Computed values

## amorphous TiO2 with 4.1 OH per 100 Å² of surface, reaction C4H12NOSi* + H2 → C4H13NOSi + H* at a full inhibitor layer of bis(dimethylamino)dimethylsilane (bound by SiMe2(NMe2)2 + H* → SiC4H12N* + C2H7N; 2.0 per nm²), supercell area 1.46 nm², p_gas = 10 Pa
transition-state theory on optB88-vdW//r2SCAN+rVV10 results
remark: r2SCAN+rVV10 missed its lab check on layers' densities and losses; one patch of a glass that a learned potential made; the loss may only thin the layer
log10 of the net rate per site in s⁻¹, ignoring competing reactions (150 °C): -23.6
log10 of the net rate per site in s⁻¹, ignoring competing reactions (250 °C): -17.3
log10 of the net rate per site in s⁻¹, ignoring competing reactions (350 °C): -13.1
log10 of the net rate per site in s⁻¹, ignoring competing reactions (450 °C): -10.1

## m-HfO2, substitutional cobalt impurity at the hafnium site, total magnetization (μB): 4 for q = -1, 3 for q = -2
DFT-HSE06 results
remark: such values missed their lab check
relaxation energy (charge -1, from the geometry of charge -2): 0.94 eV
Huang Rhys factor (charge -1, from the geometry of charge -2): 19
effective phonon energy (charge -1, along the -1/-2 configuration coordinate): 41 meV
relaxation energy (charge -2, from the geometry of charge -1): 0.99 eV
Huang Rhys factor (charge -2, from the geometry of charge -1): 21
effective phonon energy (charge -2, along the -1/-2 configuration coordinate): 39 meV

## Hf0.5Zr0.5O2:Gd (Pca2₁, 6.25% cation-site substitution, 1.56% of O sites vacant for charge balance), (111) epitaxial film, biaxial strain of +3%, alloy modelled by one Hf15Zr15Gd2O63 SQS, spatially uniform switching by oxygen transit through the metal planes, via Pbcm
DFT-r2SCAN results
remark: not checked against measurements
switching barrier: 177.3 meV per formula unit
energy of the reversed state relative to the start, with the dopants left in place: -4.5 meV per formula unit
spontaneous polarization (half the charge switched along c): 76.5 μC/cm²

## reaction Ru(acac)2* + O* → Ru(acac)* + CH3C(O)2CHC(CH3)O* on Ru(0001), acac: acetylacetonate
harmonic transition-state theory on rev-vdW-DF2 results
remark: this method missed its lab check on barriers; only an estimate, as no saddle converged
log10 of the forward rate constant in s⁻¹ (200 °C, per site at unit coverages): -15.0
log10 of the forward rate constant in s⁻¹ (300 °C, per site at unit coverages): -9.4
log10 of the forward rate constant in s⁻¹ (400 °C, per site at unit coverages): -5.4
log10 of the backward rate constant in s⁻¹ (300 °C, per site at unit coverages): 0.7

## unimolecular gas-phase decomposition of Co(CO)3(NO) to Co(CO)2(NO) + CO
B2GP-PLYP-D3(BJ)//ωB97X-D3(BJ) results
remark: not checked against measurements
bond dissociation energy at 0 K: 1.64 eV

## the gas-phase abstraction ZnCl2 + SiCl3 → ZnCl + SiCl4
PW6B95-D3(BJ)//ωB97X-D3(BJ) results
remark: the same calculation in ωB97M-V missed its lab check on activation energies
activation enthalpy at 298 K (from separated reactants, doublet path): 7.5 kJ/mol

## a-SiO2 surface at a coverage of 4.1 Si-CH3 nm⁻², etch step (*O)2Si(CH3)2 + H2O(g) → (*O)Si(CH3)2(OH) + *OH (H2O breaking the Si-O back bond), Si site with initial bond lengths Si-O 1.64, 1.65 Å and Si-C 1.84, 1.85 Å, breaking the 1.64 Å bond, 1.45 nm² cell
HSE06-D3(BJ)//r2SCAN+rVV10 with a CCSD(T) cluster correction results
remark: r2SCAN+rVV10 missed its lab check on barriers; a higher saddle may lie on the way; may include the release of crowding strain; one patch of a glass that a learned potential made; one site of one small amorphous model
activation barrier (from the adsorbed state): 1.69 eV
transition-state energy (relative to the separated reactants): 1.30 eV
reverse barrier: 1.58 eV

## SiH2I(a) → SiHI(a) + H(a) on the Si-terminated (111) face of CoSi2
optB88-vdW//rev-vdW-DF2 results
remark: the same calculation in rev-vdW-DF2 missed its lab check
activation barrier from the adsorbed reactant: 0.28 eV

## single N-for-O substitution in a low-density model of amorphous InGaZnO4 at 5.24 g/cm³, on O site, pre-defect bond distances to Zn/In/In = 2.00/2.04/2.05 Å
HSE06 (relaxed in HSE06) results
remark: a learned potential made the glass; not checked against measurements, and a related check on crystals missed; the RPA puts such levels lower in energy; one site in one model
transition level below conduction band (+1/-1): 0.72 eV

## W (Im-3m), r2SCAN structure
LAK + Boltzmann transport with a constant relaxation time results
remark: the same calculation in r2SCAN missed its lab check on Hall coefficients for a constant mean free path; the mean Hall coefficient's sign depends on the scattering that is assumed
ordinary weak-field Hall coefficient at 295 K (negative if electron-like): -0.384 ×10⁻¹⁰ m³/C

## gas-phase dissociative electron attachment e⁻ + SnCl3(OEt) → SnCl2(OEt) + Cl⁻
ωB97M-V//ωB97X-D3(BJ) results
remark: not checked against measurements
thermochemical threshold energy at 0 K: 0.02 eV

## Si(100)-(2×1):H,NH2 (one of each per dimer, NH2 at the same end of every dimer in a row), band of the antisymmetric N-H stretch of NH2 bonded to Si (4 modes per cell), A_cell = 1.2 nm²
r2SCAN+rVV10 results
remark: not checked against measurements; this method's intensities are noisy on Si and Ge, and weak ones by twofold or more
infrared intensity (per cell, field normal to the surface): 9.5 km/mol